1. CuMgInTe3 (11-2) in Cm, no. 8: r2SCAN+rVV10 specific surface energy 0.52 J m⁻²